{"compound": "3L H-MoTe₂ (AbA CaC AbA)", "system": "sites lettered from the bottom, anions in capitals, in an applied vertical field D/ε0, positive upward, atoms held fixed", "method": "rev-vdW-DF2", "remark": "not checked against measurements", "computed electronic band gap with a field of 2 V/nm applied [eV]": 0.782}